Compound; Space group; Case; Functional; Remark; Result
HgZn3S4 (mercury zinc sulfide); P3m1, #156; +1.5% biaxial strain in the (0001) plane, other dimensions held; HSE06@PBE; -; calculated minimum direct energy gap 1.716 eV
In5Sb4Bi; I-4m2, #119; -; PET-OMAD-S (machine-learned potential); without LO-TO splitting; ω_max(Γ) 177 cm⁻¹